Simulation summary

When the S + Mo system (two neutral atoms in free space) (head-on approach along the lowest potential curve found, at the stated c.m. energy) is calculated with scalar-relativistic r2SCAN (remark: not checked against measurements), the distance of closest approach r0 at E = 1000 eV is 0.538 angstrom and the distance of closest approach r0 at E = 3000 eV is 0.3668 angstrom.